First-principles data

- α-cristobalite SiO₂ (101) with silanol number αOH = 4.9 nm⁻² (single silanols), surface O atom (bonded to Si, and to Hf of the adsorbate; 0.3 Å below the adsorbate-free surface's top heavy atom) beside the adsorbed product of the step Hf-O-H* + Ti(OMe)4 → Hf-O-Ti(OMe)3* + MeOH (earlier: HfCl4 binds at O-H and loses Cl as HCl, then H2O replaces the grafted group's Cl with OH, releasing HCl (three times)), at a coverage of 0.61/nm²: HSE06 ΔSCF on r2SCAN+rVV10 geometries (remark: its lab check passed, but had no case like this; the product may have lower forms) core-level O 1s binding energy (from the vacuum level of the adsorbate-free surface, calibrated to one measured line) 536.72 eV, core-level O 1s binding-energy shift (relative to the substrate's own line) -1.23 eV
- amorphous HfO2 with 6.7 OH per nm², surface O atom (bonded to Hf, and to Si of the adsorbate; accepting an H bond from O; 1.1 Å below the adsorbate-free surface's top heavy atom) beside reacted Si2Cl6 (split into Cl5Si2 (on O) and Cl (with no bond to the surface)), coverage 0.84 per nm²: PBEsol ΔSCF on r2SCAN+rVV10 geometries (remark: its lab check passed, but had no case like this; one small patch, and a learned potential made the glass; other products may be lower) core-level O 1s binding energy (from the vacuum level of the adsorbate-free surface, calibrated to one measured line) 535.71 eV, core-level O 1s binding-energy shift (relative to the substrate's own line) 1.20 eV
- amorphous InGaZnO₄ with a surface OH density of 6.9 nm⁻², surface O atom (bonded to Ga and In, and to Ga of the adsorbate; 0.4 Å below the adsorbate-free surface's top heavy atom) beside the adsorbed product of the step O-GaEt2* + H2O → O-GaEt(OH)* + C2H6 (earlier: GaEt3 binds at O-H and loses Et as C2H6), at a coverage of 0.86/nm²: HSE06 ΔSCF on r2SCAN+rVV10 geometries (remark: its lab check passed, but had no case like this; one small patch, and a learned potential made the glass; the surface is metastable, as it has a lower form; the product may have lower forms) core-level O 1s binding energy (from the vacuum level of the adsorbate-free surface, calibrated to one measured line) 534.99 eV, core-level O 1s binding-energy shift (relative to the substrate's own line) 0.46 eV
- bare non-crystalline Al₂O₃, surface O atom (bonded to 2 Al, and to Si of the adsorbate; 0.3 Å below the adsorbate-free surface's top heavy atom; one of 2 alike) beside reacted SiCl4 (split into Cl2Si (on O) and 2 × Cl (on Al)), at a coverage of 0.90/nm²: PBEsol ΔSCF on r2SCAN+rVV10 geometries (remark: its lab check passed, but had no case like this; one small patch, and a learned potential made the glass; other products may be lower) core-level O 1s binding energy (from the vacuum level of the adsorbate-free surface, calibrated to one measured line) 538.56 eV, core-level O 1s binding-energy shift (relative to the substrate's own line) 1.67 eV